Calculated properties

r²SCAN+D3(BJ)-ATM predicts that Sc6TeO12 (R-3) has an energy of formation of -3.38 eV/atom.
PBEsol gives SrPb₂Zr₃F₁₈ (Immm) an energy of formation of -3.44 eV/atom.
PET-MAD-S 1.6+D3(BJ) (machine-learned potential) predicts that AlInSe₅ (Cc) has an energy of formation of -0.57 eV/atom.
HSE06 gives CaCoGa₄ (Cmcm) an energy of formation of -0.26 eV/atom.
HSE06 gives Sc₈C₄S₂TeSe (Imm2) an energy of formation of -1.36 eV/atom.
LDA gives CaSc₄Pd₅ (P4/mmm) (remark: doubtful: it includes the strain energy of another functional's geometry) an energy of formation of -0.89 eV/atom.
AM05 gives Rb₂PdSSe (Cm) (remark: doubtful: it includes the strain energy of another functional's geometry) an energy of formation of -0.84 eV/atom.
r²SCAN predicts that Pb₂CdSn₂S₅ (R3̄m) has an energy of formation of -0.57 eV/atom.
LDA predicts that 413 MAX phase Ti₄AlN₃ (remark: doubtful: it includes the strain energy of another functional's geometry) has an energy of formation of -1.79 eV/atom.
PBEsol gives MoNiAs (P-62m) an energy of formation of -0.27 eV/atom.
r²SCAN+D3(BJ) gives Hf₂TiSnS₈ (P2/m) an energy of formation of -1.45 eV/atom.
PET-OMat-S (machine-learned potential) gives SrHg₃ (P6₃/mmc) an energy of formation of -0.43 eV/atom.
r²SCAN gives BaRu₂Ge₂ (Fddd) an energy of formation of -0.54 eV/atom.
LDA predicts that Ni₃Au₂In₂ (R3̄m) (remark: doubtful: it includes the strain energy of another functional's geometry) has an energy of formation of -0.08 eV/atom.
PET-OMat-S (machine-learned potential) gives Sc₅IrPt₄ (P4/mmm) an energy of formation of -1.17 eV/atom.
BLYP gives Na₂Pb₂S₃ (C2/m) (remark: doubtful: it includes the strain energy of another functional's geometry) an energy of formation of -0.85 eV/atom.
PBEsol gives ZrTi₂WC₄ (C2/m) an energy of formation of -0.71 eV/atom.
r²SCAN+SOC predicts that Os₃Pd₄ (C2/m) (remark: doubtful: it includes the strain energy of another functional's geometry) has an energy of formation of 0.21 eV/atom.
r²SCAN+SOC gives Ru₃RhAl₄ (P4/mmm) (remark: doubtful: it includes the strain energy of another functional's geometry) an energy of formation of -0.85 eV/atom.
PBEsol predicts that Ti₃Nb₃C₂ (Pmm2) has an energy of formation of -0.40 eV/atom.
PET-MAD-S 1.6 (machine-learned potential) predicts that Hf2STe3 (C2/m) (remark: doubtful: it includes the strain energy of another functional's geometry) has an energy of formation of -1.20 eV/atom.
SevenNet-0 (machine-learned potential) predicts that La5IrGa2 (Pbam) has an energy of formation of -0.57 eV/atom.
PBEsol predicts that Ta₂NbW₆Al₃ (Immm) has an energy of formation of 0.14 eV/atom.
r²SCAN predicts that Ag4TeSeS6 (P1) has an energy of formation of -0.06 eV/atom.
r²SCAN predicts that LiAgCuTaTe4 (P222) has an energy of formation of -0.48 eV/atom.
r²SCAN+rVV10 gives PdNiAuIn₂ (P3m1) an energy of formation of -0.31 eV/atom.
PBEsol predicts that Ru₄Rh₅ (I4/mmm) has an energy of formation of 0.01 eV/atom.
PBEsol gives ordered HgS₀.₅Te₀.₅ (I4̄2d) an energy of formation of -0.16 eV/atom.
PET-MAD-S 1.6 (machine-learned potential) predicts that K₂BF₆ (Cm) has an energy of formation of -2.76 eV/atom.
AM05 gives Cd₄SSe₂Te (Amm2) (remark: doubtful: it includes the strain energy of another functional's geometry) an energy of formation of -0.51 eV/atom.
PBEsol gives ScTi₂N₂ (Immm) an energy of formation of -1.71 eV/atom.
TM gives Ti₂Ge (P4/nmm) (remark: doubtful: it includes the strain energy of another functional's geometry) an energy of formation of -0.69 eV/atom.